RhNi₄ (I4/mmm)
functional: DFT (r2SCAN)
remark: doubtful
enthalpy of formation: 0.03 eV per atom